Simulation summary

r2SCAN gives AgF in P63/mmc a ⟨V_Bader⟩(Ag) of 16.9 Å^3 and a ⟨V_Bader⟩(F) of 11.5 Å^3.

r2SCAN gives Sr3In3Sn2 in Cmcm, orthorhombic a ⟨V_Bader⟩(Sr) of 22.3 Å^3, a ⟨V_Bader⟩(In) of 36.4 Å^3 and a ⟨V_Bader⟩(Sn) of 38.4 Å^3.

r2SCAN predicts that Co2Ni3Pt2 in C2/m, monoclinic has a ⟨V_Bader⟩(Co) of 10.1 Å^3, a ⟨V_Bader⟩(Ni) of 10.4 Å^3 and a ⟨V_Bader⟩(Pt) of 16.8 Å^3.

r2SCAN predicts that Ni6CuZn3 in P2_1/m, monoclinic has a ⟨V_Bader⟩(Ni) of 11.4 Å^3, a ⟨V_Bader⟩(Cu) of 11.0 Å^3 and a ⟨V_Bader⟩(Zn) of 10.9 Å^3.